{"compound": "hexagonal ruthenium", "space_group": "P6_3/mmc, No. 194", "system": "in uniaxial strain normal to (10-10), lateral lattice held", "method": "r2SCAN meta-GGA", "remark": "past the first instability in r2SCAN", "separation of the neighboring ruthenium atoms pulled apart most under tensile loading to 15% strain [Å]": 3.014, "separation of the neighboring ruthenium atoms pulled apart most under tensile loading to 18% strain [Å]": 3.076, "separation of the neighboring ruthenium atoms pulled apart most under tensile loading to 19.4% strain [Å]": 3.107, "separation of the neighboring ruthenium atoms pulled apart most under tensile loading to 21% strain [Å]": 3.140, "separation of the neighboring ruthenium atoms pulled apart most under tensile loading to 24% strain [Å]": 3.203}